{"compound": "tetragonal NbAl3", "space_group": "I4/mmm", "system": "vacancy-mediated Ag diffusion, Al-site substitutional–vacancy pair, vacancy also on the Al site", "method": "r2SCAN meta-GGA", "transition-state silver magnetic moment [Bohr magnetons]": 0, "relaxation volume ΔV_rel at the transition state [Å³]": 5.0, "nearest silver-aluminum distance at the transition state [Å]": 2.42, "nearest silver-niobium distance at the transition state [Å]": 2.73}
{"compound": "Co", "space_group": "Fm-3m", "system": "solute Ag on the (111) surface, unreconstructed, with the B step (close-packed, with a triangular microfacet), on the vicinal (332) surface with terraces 11.3 Å wide, one Ag per 7.3 Å of step, with Ag as an adatom on the terrace, in an hcp hollow", "method": "r²SCAN+rVV10 on rescaled PBEsol geometries", "local magnetic moment on Ag [Bohr magnetons]": 0.0}